According to RPBE on r²SCAN+rVV10 geometries, the short-circuited Mo(110)/Pca2_1-Hf0.5Zr0.5O2(001)/Mo(110) heterostructure (8 cation planes thick, ordered alloy, bcc Mo strained to fit the film, abrupt single-domain model, polarization counted from cubic fluorite, with 1/6 O added for each outermost cation at its top interface, at the top electrode) (remark: the same calculation in r2SCAN+rVV10 missed its lab check; includes any change in the interface's bonding) has a change in the electron barrier on polarization switching (pointing away from the electrode minus toward it) of -0.08 eV.

At the LDA on r²SCAN+rVV10 geometries level, a shorted MIM capacitor with a wurtzite Zn0.67Mg0.33O(0001) dielectric and Pt(111) electrodes (MFM stack with abrupt interfaces, single-domain FE of 8 cation layers, lower-fraction cation in ordered zigzag chains, FCC platinum strained to the FE lattice) (remark: the same calculation in r2SCAN+rVV10 missed its lab check; a band edge may be pinned at the Fermi level; includes any change in the interface's bonding) shows a change in the electron barrier on polarization switching (pointing away from the electrode minus toward it) of -0.54 eV.

According to PBEsol on r²SCAN+rVV10 geometries, a P4mm PbTiO3(001) slab between two SrO-terminated SrRuO3(001) electrodes held at the same potential (17 cation planes thick, ending in TiO2, cubic perovskite SrRuO3 strained to fit the film, abrupt single-domain model, with Zr in place of all the outermost cations at its top interface, at the top electrode) (remark: the same calculation in r2SCAN+rVV10 missed its lab check; sensitive to spin; a band edge is near the Fermi level in r2SCAN+rVV10, so carriers may spill into the film; carriers spilled into the film in r2SCAN+rVV10, so barriers and fields reflect a pinned band edge, not the interface; includes any change in the interface's bonding) has a change in the electron barrier on polarization switching (pointing away from the electrode minus toward it) of 0.73 eV.

According to PBEsol on r²SCAN+rVV10 geometries, a shorted capacitor of wurtzite Al0.75Sc0.25N (0001) between Ta-ended TaN(111) electrodes (8 cation planes thick, ordered alloy with zigzag chains of the rarer cation, rock-salt TaN strained to fit the film, abrupt single-domain model) (remark: the same calculation in r2SCAN+rVV10 missed its lab check; an electrode reconstructed; includes any change in the interface's bonding) has a change in the electron barrier on polarization switching (pointing away from the electrode minus toward it) of -0.20 eV.

According to LDA on r²SCAN+rVV10 geometries, a shorted MIM capacitor with a wurtzite GaN(0001) dielectric and Ir(111) electrodes (single-domain film of 8 cation layers, abrupt interfaces, fcc-Ir coherently strained to the film) (remark: the same calculation in r2SCAN+rVV10 missed its lab check; includes any change in the interface's bonding) has a change in the electron barrier on polarization switching (pointing away from the electrode minus toward it) of -0.51 eV.

According to PBEsol on r²SCAN+rVV10 geometries, a metal–ferroelectric–metal stack (P4mm BaTiO3 (001) film, VN (001) electrodes, short-circuited) (17 cation planes thick, ending in BaO, rock-salt VN strained to fit the film, abrupt single-domain model) (remark: the same calculation in r2SCAN+rVV10 missed its lab check; carriers spilled into the film in r2SCAN+rVV10, so barriers and fields reflect a pinned band edge, not the interface; includes any change in the interface's bonding) has a change in the electron barrier on polarization switching (pointing away from the electrode minus toward it) of -0.48 eV.

According to LDA on r²SCAN+rVV10 geometries, a shorted PbTiO3-based FeCAP (P4mm phase, (001) orientation) with Pd(001) electrodes (17 cation planes thick, ending in PbO, fcc Pd strained to fit the film, abrupt single-domain model) (remark: the same calculation in r2SCAN+rVV10 missed its lab check; includes any change in the interface's bonding) has a change in the electron barrier on polarization switching (pointing away from the electrode minus toward it) of 0.71 eV.

According to PBEsol on r²SCAN+rVV10 geometries, a ferroelectric o-phase (Pca21) HfO2 (001) layer between two grounded Mo-terminated MoN (0001) contacts (single-domain slab with 8 cation planes, MoN in the NiAs structure strained to fit it, atomically abrupt interfaces, polarization measured from the cubic fluorite structure) (remark: the same calculation in r2SCAN+rVV10 missed its lab check; the electrode is strained by up to 5.7%; includes any change in the interface's bonding) has a change in the electron barrier on polarization switching (pointing away from the electrode minus toward it) of -0.42 eV.

According to TASK on r²SCAN+rVV10 geometries, the short-circuited Pd(111)/Pca2_1-HfO2(001)/Pd(111) heterostructure (8-cation-layer monodomain film, abrupt interfaces, face-centered cubic palladium strained to match, cubic fluorite as the polarization reference) (remark: the same calculation in r2SCAN+rVV10 missed its lab check; the electrode is strained by up to 5.3%; an electrode reconstructed; includes any change in the interface's bonding) has a change in the electron barrier on polarization switching (pointing away from the electrode minus toward it) of -0.45 eV.

At the RPBE on r²SCAN+rVV10 geometries level, a shorted capacitor of wurtzite Al0.67Sc0.33N (0001) between SrO-ended SrMoO3(001) electrodes (8 cation planes thick, ordered alloy with zigzag chains of the rarer cation, cubic perovskite SrMoO3 strained to fit the film, abrupt single-domain model) (remark: the same calculation in r2SCAN+rVV10 missed its lab check; an electrode reconstructed; sensitive to spin; carriers spilled into the film in r2SCAN+rVV10, so barriers and fields reflect a pinned band edge, not the interface; includes any change in the interface's bonding) shows a change in the electron barrier on polarization switching (pointing away from the electrode minus toward it) of 2.49 eV.

According to RPBE on r²SCAN+rVV10 geometries, a ferroelectric o-phase (Pca21) Hf0.5Zr0.5O2 (001) layer between two grounded Ti-terminated TiN (111) contacts (8 cation planes thick, ordered alloy, rock-salt TiN strained to fit the film, abrupt single-domain model, polarization counted from cubic fluorite, with 1 O added for each outermost cation at its top interface, at the top electrode) (remark: the same calculation in r2SCAN+rVV10 missed its lab check; a band edge is near the Fermi level in r2SCAN+rVV10, so carriers may spill into the film; includes any change in the interface's bonding) has a change in the electron barrier on polarization switching (pointing away from the electrode minus toward it) of 1.06 eV.

According to RPBE on r²SCAN+rVV10 geometries, a shorted PbTiO3-based FeCAP (P4mm phase, (001) orientation) with Pt(001) electrodes (17 cation planes thick, ending in PbO, fcc Pt strained to fit the film, abrupt single-domain model, with Sr in place of all the outermost cations at its top interface, at the bottom electrode) (remark: the same calculation in r2SCAN+rVV10 missed its lab check; carriers spilled into the film in r2SCAN+rVV10, so barriers and fields reflect a pinned band edge, not the interface; includes any change in the interface's bonding) has a change in the electron barrier on polarization switching (pointing away from the electrode minus toward it) of 0.25 eV.

At the PBEsol on r²SCAN+rVV10 geometries level, a shorted capacitor of wurtzite Ga0.67Sc0.33N (0001) between Ti(0001) electrodes (8 cation planes thick, ordered alloy with zigzag chains of the rarer cation, hcp Ti strained to fit the film, single domain) (remark: the same calculation in r2SCAN+rVV10 missed its lab check; an electrode reconstructed; an interface reacted; includes any change in the interface's bonding) shows a change in the electron barrier on polarization switching (pointing away from the electrode minus toward it) of -0.55 eV.

According to r²SCAN+rVV10, a zero-bias (short-circuit) wurtzite AlN(0001) capacitor with two SrO-terminated SrIrO3(001) contacts (monodomain film of 8 cation layers, SrIrO3 in the cubic perovskite structure strained to match it, abrupt interfaces) (remark: this method missed its lab check; an electrode reconstructed; carriers spilled into the film in r2SCAN+rVV10, so barriers and fields reflect a pinned band edge, not the interface; includes any change in the interface's bonding) has a change in the electron barrier on polarization switching (pointing away from the electrode minus toward it) of 3.02 eV, a change in the electron barrier on polarization switching (pointing away from the electrode minus toward it, scaled to a thick film) of 3.46 eV and an effective screening length of 0.113 Å.

According to LDA on r²SCAN+rVV10 geometries, a hexagonal wurtzite Al0.67Sc0.33N(0001) slab between the Ti-terminated (111) surfaces of two TiN electrodes shorted together (8 cation planes thick, ordered alloy with zigzag chains of the rarer cation, rock-salt TiN strained to fit the film, abrupt single-domain model, with 1 N added for each outermost cation at its top interface, at the top electrode) (remark: the same calculation in r2SCAN+rVV10 missed its lab check; the electrode is strained by up to 5.6%; an electrode reconstructed; includes any change in the interface's bonding) has a change in the electron barrier on polarization switching (pointing away from the electrode minus toward it) of 0.07 eV.

According to LDA on r²SCAN+rVV10 geometries, a shorted MIM capacitor with a wurtzite Al0.67Sc0.33N(0001) dielectric and Al(111) electrodes (MFM stack with abrupt interfaces, single-domain FE of 12 cation layers, lower-fraction cation in ordered zigzag chains, FCC aluminum strained to the FE lattice) (remark: the same calculation in r2SCAN+rVV10 missed its lab check; an electrode reconstructed; includes any change in the interface's bonding) has a change in the electron barrier on polarization switching (pointing away from the electrode minus toward it) of -0.16 eV.